With PET-OMAD-S (machine-learned potential), we obtain for Ag2InGaTe4 (Ama2) (-2% biaxial strain in the (001) plane) a mean atomic volume of 31.5 Å³/atom.
Calculations on Ge₂Sb₂Se₅ (Cm) (biaxial ε_∥ = +1.6%, (010) plane) with MACE-MPA-0 (machine-learned potential) yield a mean atomic volume of 29.0 Å³/atom.
Calculations on Hg3Sn (C2/m) with PBE (remark: doubtful: it includes the strain energy of another functional's geometry) yield an enthalpy of formation of 0.05 eV per atom.
Calculations on SbSe₃ (P4/mmm) (constrained to the AgSe₃ lattice) with PBE yield an electronic density of states near the Fermi level (within about 0.2 eV) of 0.489 states/eV per atom and an average Fermi velocity of 11.91 10⁵ m/s.
Calculations on AlBNAs (Pmm2) with r2SCAN+rVV10 yield an electronic density of states near the Fermi level (within about 0.2 eV) of 0.191 states/eV per atom.
Calculations on PbSiC₂ (P3m1) (-3% biaxial strain in (0001), no Poisson relaxation) with PBEsol yield a strain-induced change in total energy of 31.62 meV/atom and a mean biaxial stress (tension positive) of -12.81 GPa.
With HSE03, we obtain for a 2D sheet of Bi₃SbSe₆ (remark: doubtful) an ionization potential (IP) of 5.97 eV.
Experiment gives Si (Fd-3m) a shear modulus of 64 GPa (300 K), a Young's modulus of 162 GPa, a C11 of 165.6 GPa (cubic, single crystal), a C12 of 63.9 GPa (diamond, 300 K) and a C44 of 79 GPa (diamond, single crystal, 298 K, p-type, 160 ohm cm, Debye-Sears effect). With LDA, we obtain for silicon a G_Hill of 63.94 GPa, an isotropic Young's modulus in the Voigt–Reuss–Hill (VRH) scheme of 157.0 GPa, an elastic constant C11 of 161.2 GPa, an elastic constant C12 of 63.59 GPa and an elastic constant C44 of 76.60 GPa.
Calculations on AuGaPAs (R3m) with PBE yield an enthalpy of formation of -0.07 eV per atom.
Calculations on a 2D sheet of TiSTe (in-plane strain: +1%, biaxial) with RPBE (remark: doubtful) yield an electronic density of states near the Fermi level (within about 0.2 eV) of 0.339 states/eV per atom.
With r²SCAN, we obtain for GaAl₅As₆ (Cm) a m_h* (harmonic average over directions) of 0.242 m0.
Calculations on SrAu₅ (P6/mmm) (under uniaxial strain of +0.75% in the [0001] direction) with WC yield an electronic density of states near the Fermi level (within about 0.2 eV) of 0.332 states/eV per atom.